Simulation summary

Task: estimate the r2SCAN result for La2ScZn3 [P63/mmc].
Answer: position of the reflectivity dip 700 nm and reflectivity at the dip wavelength 65 %

Task: estimate the r2SCAN+rVV10 result for Ba2GaBi3 [Pmm2, orthorhombic].
Answer: position of the reflectivity dip 670 nm and reflectivity at the dip wavelength 39 %

Q: What does r2SCAN give for Ir2InSi2 [I4/mmm]?
A: The position of the reflectivity dip is 580 nm and the reflectivity at the dip wavelength is 41 %.

Task: estimate the r2SCAN result for CaRu2Al2B [P4/mmm].
Answer: position of the reflectivity dip 530 nm and reflectivity at the dip wavelength 33 %